DFT results

We ran PET-OMAD-S+D3(BJ) (machine-learned potential) on GaB5N6 (No. 189) and found that its elastic constant C44 is 2.24 GPa and its Poisson's ratio (Hill average) is 0.278.
When Ge2ZrSnO6 (No. 160) is calculated with MACE-MPA-0+D3(BJ) (machine-learned potential), the elastic constant C44 is 29.11 GPa, the Poisson's ratio (Hill average) is 0.336, the longitudinal speed of sound in a polycrystal is 5.543 km/s, the transverse speed of sound in a polycrystal is 2.753 km/s and the elastic Debye temperature is 378.9 K.
We ran MACE-MPA-0 (machine-learned potential) on GaAlIn2S6 (No. 146) and found that its elastic constant C44 is 18.80 GPa, its Poisson's ratio (Hill average) is 0.359, its longitudinal speed of sound in a polycrystal is 5.162 km/s, its transverse speed of sound in a polycrystal is 2.421 km/s and its elastic Debye temperature is 297.1 K.
We ran MACE-MPA-0 (machine-learned potential) on EuTlSSe (R3m) and found that its elastic constant C44 is 16.73 GPa, its Poisson's ratio (Hill average) is 0.306, its longitudinal speed of sound in a polycrystal is 2.699 km/s, its transverse speed of sound in a polycrystal is 1.427 km/s and its elastic Debye temperature is 154.1 K.